| Compound | System | Functional | Remark | Principal ¹⁹F hyperfine value (smallest in size) [MHz] | Principal ¹⁹F hyperfine value (middle in size) [MHz] | Principal ¹⁹F hyperfine value (largest in size) [MHz] | Core-polarization part of the isotropic ¹⁹F hyperfine coupling [MHz] |
|---|---|---|---|---|---|---|---|
| hafnon (HfSiO₄) | N atom occupying an O lattice site paired with a F atom occupying an O lattice site, charge -1, spin 1/2, about Cs symmetry, nucleus: F with 2 Hf at 2.04 to 2.29 Å, part of the defect, 2.57 Å from the atom with the most spin | HSE06 hybrid DFT | this charge is never the stable one; in a test radical the isotropic part was over 25% off the all-electron value | -1.89 | -4.57 | -5.40 | 0.06 |